Calculated properties

formula; space group; functional; mixing energy relative to AlN and GaN in the Fm3̄m structure [meV per atom]
Al3GaN4; Pm-3m; PET-OMAD-S (machine-learned potential); 24.11